Simulation summary

Task: estimate the DFT-r2SCAN result for NbPt6In in P4/mmm.
Answer: interband ε_2 at 0.5 eV 17, interband ε_2 at 0.75 eV 34, interband ε_2 at 1 eV 38, interband ε_2 at 1.25 eV 45, interband ε_2 at 1.5 eV 42 and interband ε_2 at 2 eV 38

Q: What does DFT-r2SCAN give for Ba2Zn4Ga3Al in P-4m2?
A: The interband ε_2 at 0.5 eV is 33, the interband ε_2 at 0.75 eV is 22, the interband ε_2 at 1 eV is 22, the interband ε_2 at 1.25 eV is 21, the interband ε_2 at 1.5 eV is 20 and the interband ε_2 at 2 eV is 18.